C15 NbCr₂, Na-for-Cr substitution, substitution level 1/16
functional: GGA-PBEsol
substitutional energy: 4.46 eV

Hf₂Ti₃Rh (space group R-3m), Ru-for-Rh substitution, substitution level 1/4
functional: HSE
substitutional energy: 0.52 eV

TaW₂ (space group I4/mmm), Ti-for-W substitution, substitution level 1/18
functional: r²SCAN
substitutional energy: 0.45 eV

chalcopyrite copper aluminum sulfide, vanadium-for-Cu substitution, substitution level 1/10
functional: HSE
substitutional energy: 0.33 eV